Computed values

We ran HSE06 on RhSc<sub>3</sub>O<sub>6</sub> (R-3) and found that its calculated min. direct gap is 3.89 eV, its calculated band gap with SOC is 3.88 eV, its density ρ is 4.80 g/cm3 and its decomposition energy (negative if stable) is -13 meV atom⁻¹.

We ran r2SCAN+rVV10 on PdTh<sub>2</sub> (I4/mcm) and found that its bulk modulus K is 89 GPa.

When AlFeHf (Amm2) is calculated with r²SCAN, the volume per atom is 15.7 Å³/atom.

We ran r²SCAN on TiGeSb (P4/nmm) and found that its E<sub>f</sub> is -0.45 eV per atom.